First-principles data

At the r2SCAN+U level, Ag$_{2}$CrF$_{7}$ in C2/c shows a shear modulus of 25.3 GPa, a Young's modulus of 66.9 GPa, a Poisson ratio of 0.32, a density of 5.39 g/cm³, a hydrostatic bulk modulus of 54.4 GPa and a universal anisotropy index of 1.6.
According to r²SCAN, RhPSe in Pbca has an electron effective mass of 0.40 electron masses.
At the r²SCAN level, La$_{2}$Ir$_{3}$GaAl$_{4}$ in P-4m2 shows a permittivity at 633 nm (ε1) of -2.7 and a permittivity at 633 nm (ε2) of 17.
According to r2SCAN+rVV10, C16H10Cl2N2O4 in P21/c has a distance to the next valence band of 0.00 eV.